Simulation summary

Crystal & Symmetry & Method & Remark & Direction-averaged hole mass mh (harmonic mean) [m_0] \\
\hline
monoclinic Ge1 La2 O7 Si1 & #8 & mBJ & doubtful & 4.629 \\